{"compound": "Zr2NbBeB5", "space_group": "P3m1", "method": "r²SCAN", "plasma energy in r2SCAN [eV]": 3.40, "resistivity at 300 K of a square wire 8 nm wide in r2SCAN [μΩ cm]": 39.6, "phonon-limited resistivity at 77 K by Ziman's formula in r2SCAN [μΩ cm]": 0.56, "Drude lifetime of the electrons at 300 K in r2SCAN [fs]": 38.4, "rise of the phonon-limited resistivity with temperature at 300 K in r2SCAN [% per K]": 0.508, "ratio of the highest to the lowest resistivity by direction in r2SCAN": 1.17}
{"compound": "Au1 Bi8 Pd3", "space_group": "R-3", "method": "the bands' velocities (r2SCAN, with PBEsol's spin-orbit correction)", "plasma energy in r2SCAN [eV]": 2.62}